Computed values

formula & symmetry & system & method & ρ$_{calc}$ [g/cc] & average nearest-neighbor distance ⟨d$_{NN}$⟩ [Å] & lattice parameter along the a axis [Å] & cell length c [Å] \\
\hline
Pt$_{5}$S$_{7}$Se$_{3}$ & P3m1 & P3m1 ordering, 10% unlike pairs & rev-vdW-DF2 & 8.404 & 2.442 & 3.638 & 24.77 \\